Crystal	Symmetry	Case	Theory	Remark	Formation energy [eV]
Mo3ReS8	Pmm2	neutral sulfur antisite on the molybdenum site (site 3 of 3), 24-atom host supercell, chemical potentials taken from the elemental phases	PBE+D3(BJ)	-	5.73
ordered Zr0.25Ti0.75Si2	Cm	neutral titanium vacancy defect (site 1 of 2), 24-atom host supercell, chemical potentials taken from the elemental phases	PBEsol	-	3.63
VW2N3	P-6m2	neutral W-on-V antisite, 24-atom cell, from the pure elements	PBEsol	-	2.34
SnSi2Ge3	Imm2	neutral germanium vacancy defect (next to 2 Ge and 2 Si), 30-atom host supercell, chemical potentials taken from the elemental phases	PBE	-	2.71
CuPt-ordered GaAs0.5Sb0.5	-	neutral interstitial lithium, 52-atom host supercell, chemical potentials taken from the elemental phases	PBE	-	-0.22
CdZn2O3	Cm	neutral zinc antisite on the cadmium site (site 2 of 2), 36-atom host supercell, chemical potentials taken from the elemental phases	revPBE	doubtful: it includes the strain energy of another functional's geometry	-1.29
CdHgZnTe3	P3m1	neutral tellurium vacancy defect (next to 3 Hg and 1 Zn), 24-atom host supercell, chemical potentials taken from the elemental phases	PBEsol	-	1.61
ordered Si1.5Ge1.5N4	Pm	neutral germanium vacancy defect (site 2 of 3), 28-atom host supercell, chemical potentials taken from the elemental phases	PBE	-	8.85
HfGe5N8	I-4	neutral nitrogen vacancy defect (next to 3 Ge), 28-atom host supercell, chemical potentials taken from the elemental phases	PBE	doubtful: it includes the strain energy of another functional's geometry	1.98
TiO2-II	Pbcn	neutral He interstitial, 24-atom cell, O-rich	MACE-MPA-0 (machine-learned potential)	-	0.91
TiNb2CN2	I4mm	neutral nitrogen interstitial, 30-atom host supercell, chemical potentials taken from the elemental phases	PW91	doubtful: it includes the strain energy of another functional's geometry	3.47
MgLuIn3Ga3	P-4m2	neutral magnesium antisite on the gallium site (next to 2 Ga, 6 In, 2 Lu and 2 Mg), 32-atom host supercell, chemical potentials taken from the elemental phases	PET-MAD-S 1.6 (machine-learned potential)	-	-0.33
CsCl-type SiRu	Pm-3m	neutral Ru vacancy, 32-atom cell, Ru-rich	PBE	doubtful: it includes the strain energy of another functional's geometry	1.93
Al3As2Sb	I-4m2	neutral aluminum antisite on the antimony site, 54-atom host supercell, chemical potentials taken from the elemental phases	PBE	doubtful	2.12
Si2CGe	P3m1	neutral germanium vacancy defect, (0001) biaxial strain ε = +2% (indexed on the ordered crystal's axes), 36 atoms per cell, elemental reference states	rVV10	doubtful: it includes the strain energy of another functional's geometry	2.81
SiC7	P-42m	neutral H interstitial, under +0.8% of biaxial strain in the (001) plane, 32-atom cell, C-rich	vdW-DF-cx	doubtful: it includes the strain energy of another functional's geometry	2.62